Compound, System, Theory, Remark, Quadrupole coupling C_Q of ¹⁷O [MHz], Field-gradient asymmetry η
amorphous InGaZnO₄, "O atom (neighbours Ga at 1.85 Å (which has 4 O), Zn at 2.01 Å (4 O), Ga at 2.09 Å (5 O), Zn at 2.21 Å (5 O); 3.75 Å from the defect) at an O vacancy (charge 0; the missing O was bonded to 2 In and 1 Zn; nearest metals In at 1.8 Å, In at 1.8 Å, Zn at 2.9 Å, Zn at 3.4 Å and Ga at 3.6 Å)", DFT (r2SCAN), such values missed their lab check; a learned potential made the glass, -4.37, 0.63